Calculated properties

With r2SCAN+rVV10, we obtain for a neutral Al atom on C's site in clean diamond(001)-2×1 (1.01 nm² cell) a mean Al–host bond length with Al in the top atomic layer of 1.91 Å and a mean Al–host bond length in the third atomic layer (between the dimer rows) of 2.06 Å.

Calculations on the etch step *Al + *OH + HI(g) → *Al-I + H2O(g) (HI turning OH into H2O) on hydroxylated α-Al2O3(1-102), with 4.1 terminal OH and 4.1 bridging OH per nm² (1.22 nm² cell) with RPBE//r2SCAN+rVV10 (remark: not checked against measurements) yield a ΣE(isolated products) − ΣE(isolated reactants) of 0.19 eV, a reaction energy from separated reactants to separated products at the most favorable site found of -0.12 eV and an energy of reaction from infinitely separated reactants to surface-bound products prior to desorption of -0.62 eV.

Calculations on an isolated Co atom adsorbed on Pt(111) covered by two pseudomorphic Ru overlayers with transition-state theory on r2SCAN+rVV10 (remark: not checked against measurements; the added element's arrangement is assumed) yield a surface-diffusion hop rate per path, lowest-barrier direction, 25 °C of 1.2e+08 s⁻¹, a surface-diffusion hop rate per path, lowest-barrier direction, 100 °C of 9.8e+08 s⁻¹, a surface-diffusion hop rate per path, lowest-barrier direction, 250 °C of 1e+10 s⁻¹ and a surface-diffusion hop rate per path, lowest-barrier direction, 400 °C of 3.8e+10 s⁻¹.

With DD-r2SCAN, we obtain for Sn on Ga's site next to a vacancy of Zn in InGaZnO4 (P2/m) (with its cations ordered, net spin 1 μB at charge +2 and 0 μB at charge +1) (remark: one charge is never the lowest (negative U); such values missed their lab check) a luminescence band width at 0 K for capture of an electron by the defect with charge +2 of 0.59 eV.

Calculations on an O atom (of a hydroxyl; neighbours Ga at 2.03 Å (which has 5 O), Ga at 2.10 Å (5 O), In at 2.31 Å (6 O); H at 0.971 Å; 0.97 Å from the defect) at interstitial H (charge +1; as a hydroxyl; nearest metals Ga at 2.5 Å, In at 2.6 Å, Ga at 2.6 Å, Ga at 2.7 Å and In at 2.8 Å) in amorphous In-Ga oxide (In:Ga = 1:1) (1 eV broadening, energy scale calibrated to ZnO's measured peak) with r2SCAN with half a core hole (remark: such values missed their lab check; a learned potential made the glass; includes a lasting rearrangement of the glass) yield an oxygen K-edge XAS onset (0.25 Mb cross-section threshold) of 533.70 eV, a normalized first moment of the O K-edge XAS spectrum over 528–548 eV of 540.41 eV, a 1st peak energy in O K-XANES (of 2 peaks) of 537.0 eV and an energy of the 2nd of 2 peaks in the O K-edge XANES of 542.8 eV.

With HSE06 on r2SCAN geometries, we obtain for an In atom (neighbours O at 2.14, 2.15, 2.15, 2.32 and 2.55 Å; H at 1.74 Å; nearest metal Ga at 3.24 Å; 1.74 Å from the defect) at interstitial H (charge -1; as H on metal; nearest metals In at 1.7 Å, In at 2.7 Å, In at 2.9 Å, In at 3.3 Å and In at 3.4 Å) in amorphous indium gallium oxide with an atomic In:Ga ratio of 2:1 (remark: such values missed their lab check, which had only other elements; a learned potential made the glass; usually not the lowest form at this charge; includes a lasting rearrangement of the glass) a C_Q(¹¹⁵In) of -407 MHz and an electric field gradient asymmetry parameter of 0.53.

Calculations on an O atom (bonded to 2 In and 1 Ga; 3.92 Å from the defect) at interstitial H (charge -1; as H on metal; nearest metals In at 1.7 Å, In at 3.0 Å, Ga at 3.1 Å, Ga at 3.3 Å and Ga at 3.6 Å) in amorphous In-Ga-Zn oxide (In:Ga:Zn = 2:3:1) with r2SCAN meta-GGA (remark: such values missed their lab check; a learned potential made the glass; usually not the lowest form at this charge) yield a ¹⁷O quadrupolar coupling constant C_Q of 4.84 MHz and an electric field gradient asymmetry parameter of 0.50.

With HSE06 hybrid DFT, we obtain for Tc on Si's site in 4H-SiC (P63mc) (4H polytype, charge 0, spin 1/2, on the quasi-cubic site of Si, about C1 symmetry, nucleus: Tc with 4 C at 1.97 to 2.04 Å, part of the defect and with the most spin) (remark: transition-metal guests' couplings missed their lab check; the orbital term is left out, and may be large) a ⁹⁹Tc Fermi contact coupling of -236 MHz and a ⁹⁹Tc dipolar hyperfine constant b (A∥ = a + 2b) of 108 MHz.

Calculations on the band of the antisymmetric N-C stretch of CH3 bonded to N (mixed with the rock of CH3 bonded to N; the lower in wavenumber of 2 such; one mode per cell) at the reacting site after the step SiMe3* → SiMe2* + Me* (earlier: SiMe3(NMe2) dissociates at its bond to NMe2) on clean Al(111) (computational cell 1.1 nm² in area) with r2SCAN+rVV10 (remark: such values missed their lab check in r2SCAN+rVV10; the product may have lower forms) yield a ν̃_harm of 1037 cm^-1 and a harmonic frequency with H replaced by D of 815 cm^-1.

With r2SCAN meta-GGA, we obtain for an In atom (neighbours O at 2.07, 2.14, 2.16 and 2.20 Å; H at 1.80 Å; nearest metal Ga at 3.03 Å; 1.8 Å from the defect) at an O vacancy holding two H (charge 0; as two H on metals; the missing O was bonded to 3 In; nearest metals In at 1.9 Å, In at 2.1 Å, In at 2.3 Å, In at 3.1 Å and Ga at 3.4 Å) in amorphous phase of In-Ga-Zn-O with 2:1:1 cation stoichiometry (remark: not checked against measurements; a learned potential made the glass; with the core hole its sign may differ) a ΔEB(In 1s, initial state) with respect to the pristine-film In average of 0.42 eV and an initial-state In 1s core-level shift (CLS) from the same atom's binding energy in the pristine structure of 0.38 eV.

With r2SCAN ΔSCF on r2SCAN+rVV10 geometries, we obtain for a Hf atom (bonded to 4 Cl, and to 3 O of the surface) of intact adsorbed HfCl4 on clean anatase TiO2(101) (areal coverage of 0.86 per square nanometer) (remark: not checked against measurements; less sure for a transition metal in a compound) a Hf 4f7/2 XPS peak shift in binding energy, referenced to Hf with 4 bonded Cl neighbours in HfCl4 vapour of -1.83 eV, an initial-state contribution to the Hf 4f7/2 core-level shift relative to Hf bonded to 4 Cl in gas-phase HfCl4 of -0.39 eV and a final-state contribution to the Hf 4f7/2 core-level shift relative to Hf bonded to 4 Cl in gas-phase HfCl4 of -1.44 eV.

Calculations on the aqueous oxidation of the Si-Si bond of Si(OH)3-SiH2BH3⁻ (a cluster model of boron-doped silicon) by H2O2 (3 further explicit waters, etchant at 1 mol/L, an alternative to the lowest path found, multistep oxidation) with ωB97M-V/C-PCM//B3LYP-D4 (remark: this method missed its lab check) yield a Gibbs free energy barrier at 25 °C (largest rise from the reactants or any preceding minimum) of 130.4 kJ/mol.

With PBEsol on r2SCAN geometries, we obtain for a La_Ti center in RuTi (Pm-3m) (remark: not checked against measurements) a dissolution energy of La with elemental bulk La and Ti as reference states of 3.64 eV.

Calculations on the aqueous conversion of [Ce(C2H5O7P2)(OH)(H2O)4] (dodecahedral, singlet, ligand bound by 3 phosphoryl O, protonated at alcohol O and phosphoryl O) to [Ce(C2H5O7P2)(OH)(H2O)3] (pentagonal bipyramidal, singlet, ligand bound by 3 phosphoryl O, protonated at alcohol O and phosphoryl O) (balanced by liquid water; ligand, in any protonation state: 1-hydroxyethane-1,1-diphosphonate) with ωB97M-V/SMD//B3LYP-D4 with no outer waters (remark: not checked against measurements) yield a standard Gibbs free energy change at 25 °C of -1.9 kJ/mol.

With r2SCAN+rVV10, we obtain for a surface O atom (bonded to 4 La; 0.8 Å below the adsorbate-free surface's top heavy atom) beside intact adsorbed acetic acid on clean hexagonal La2O3(0001) (areal coverage of 0.83 per square nanometer) (remark: at best metastable, as a reacted form is lower) a shortest O–La bond of 2.30 Å and a largest bond length d(O–La) of 2.72 Å.

With DD-RSH-CAM, we obtain for a Pb_Al center in Al2SbAs (P-4m2) (ordered alloy) a minimum Pb–As interatomic distance in charge state +1 of 2.71 Å, a magnitude of the Pb displacement from its lattice site for defect charge +1 of 0.04 Å, a minimum Pb–As interatomic distance in charge state -1 of 2.87 Å and a magnitude of the Pb displacement from its lattice site for defect charge -1 of 0.39 Å.